compound, symmetry, method, result
KRhO2, No. 164, MACE-MPA-0 (machine-learned potential), cell volume per atom 13.5 Å³/atom
MgRuO4F, C2/m, PBEsol+DMFT, maximum long-time d-shell magnetic moment in the paramagnetic phase 0.486 μ_B; largest equal-time local magnetic moment of any d shell 1.704 μ_B